ωB97X-D3(BJ) gives the transition state of the gas-phase oxidative addition IrCp + CH3OH → IrH(CH3O)Cp (on the triplet surface) a r(O–H) for the bond being broken of 1.32 Å, a Mayer bond index of the breaking O···H bond of 0.38, a length of the developing iridium–oxygen bond of 2.05 Å, a Mayer bond order of the developing iridium–oxygen bond of 0.55, a length of the developing iridium–hydrogen bond of 1.69 Å and a Mayer bond order of the developing iridium–hydrogen bond of 0.60.

rev-vdW-DF2 predicts that CH3 adsorbed on Al-terminated θ-CuAl2(001) precovered with 2.2 hfac per nm² (1.83 nm² cell, hfac: hexafluoroacetylacetonate) (remark: this method missed its lab check on clean surfaces; the surface itself rearranges; the layer rearranges into a lower form than its reference; the search may have missed a lower arrangement of the layer) has a binding energy to the surface (negative if bound) of -2.23 eV.